| formula | space group | case | functional | remark | result | measured |
|---|---|---|---|---|---|---|
| LuScTa2O8 | C2, #5 | (001)-plane biaxial strain: -2% | GGA-PBE | - | hole mass (harmonic mean over directions) 1.975 m_e; energy relative to the unstrained cell 7.145 meV/atom; mean in-plane stress, positive in tension -5.034 GPa | - |
| α-CsSnBr3 | - | (110)-plane biaxial strain: -0.5% | GLLB-SC | - | hole mass (harmonic mean over directions) 0.081 m_e | - |
| Cs2LuAgI6 | Fm-3m | - | GGA-PBEsol | - | hole mass (harmonic mean over directions) 0.475 m_e | - |
| SiC | P3m1 | - | TASK | - | hole mass (harmonic mean over directions) 0.551 m_e | SiC (alpha, wurtzite, P63mc): hole mass 1 m_e (300 K) |
| ZrSi2O6 | C2 | -1% uniaxial strain along [100] | GLLB-SC | doubtful | hole mass (harmonic mean over directions) 6.616 m_e | - |
| half-Heusler TaFeSb | F-43m, #216 | - | GGA-PBEsol | - | hole mass (harmonic mean over directions) 0.927 m_e | - |
| Mg2InGa3O8 | R-3m | - | r²SCAN | doubtful | hole mass (harmonic mean over directions) 1.554 m_e | - |
| ScGaN2 | P3m1 | +3% biaxial strain in the (11-20) plane | DFT-LDA | doubtful | hole mass (harmonic mean over directions) 0.922 m_e | - |
| beta-Mg2P2O7 | - | - | DFT-LDA | - | hole mass (harmonic mean over directions) 2.121 m_e | - |
| LiFeZr2O6 | Amm2, #38 | - | GGA-PBEsol | not the ground state; doubtful | hole mass (harmonic mean over directions) 2.055 m_e | - |
| rutile TiO2 | P4_2/mnm, #136 | at 4.5 gigapascals | GGA-PBE | - | hole mass (harmonic mean over directions) 2.775 m_e | TiO2 (anatase, I41/amd) at ambient pressure: hole mass 0.8 m_e |
| YScGaN3 | Imm2, #44 | at 15 gigapascals | GGA-PBEsol | - | hole mass (harmonic mean over directions) 0.466 m_e | - |
| Sc2Ga2YN5 | I-4m2 | - | DFT-LDA | doubtful | hole mass (harmonic mean over directions) 1.131 m_e | - |
| cubic LaAlO3 | Pm-3m, #221 | (111)-plane biaxial strain: +2% | GGA-PBEsol | doubtful | hole mass (harmonic mean over directions) 0.912 m_e | - |
| ordered In0.875Al0.125P0.875As0.125 | Pm, #6 | - | GGA-PBEsol | - | hole mass (harmonic mean over directions) 0.137 m_e | - |
| Al2BN3 | P3m1, #156 | at 8 gigapascals | mBJ | - | hole mass (harmonic mean over directions) 0.894 m_e | - |
| perovskite MgGeO3 | Pnma, #62 | ε_biax = +1% in the (001) plane, all other strains zero | DFT-LDA | doubtful | hole mass (harmonic mean over directions) 1.625 m_e | - |
| HfSiC2 | P3m1, #156 | (11-20)-plane biaxial strain: -1% | optB88-vdW | doubtful | hole mass (harmonic mean over directions) 0.882 m_e | - |
| Zr2TiGeO8 | Cm, #8 | ε_biax = -3.6% in the (010) plane, all other strains zero | GGA-PBEsol | doubtful | hole mass (harmonic mean over directions) 1.546 m_e | - |
| defect chalcopyrite ZnGa2Se4 | I-4 | - | GGA-PBE | - | hole mass (harmonic mean over directions) 0.282 m_e | - |
| ScLuAlInO6 | R3, #146 | - | GGA-PBE | doubtful | hole mass (harmonic mean over directions) 2.136 m_e | - |
| KLaSn2O6 | P4/mmm, #123 | (110)-plane biaxial strain: +2% | PBEsol+SOC | - | hole mass (harmonic mean over directions) 1.693 m_e; energy relative to the unstrained cell 9.666 meV/atom; mean in-plane stress, positive in tension 5.607 GPa | - |
| ZrGeO4 | Pmn2_1, #31 | (100)-plane biaxial strain: -1.5% | revPBE | - | hole mass (harmonic mean over directions) 1.801 m_e | - |
| ordered Hf0.75Zr0.25O2 | Pmm2, #25 | uniaxial strain ∥ [001]: +1% | GGA-PBEsol | doubtful | hole mass (harmonic mean over directions) 1.201 m_e | - |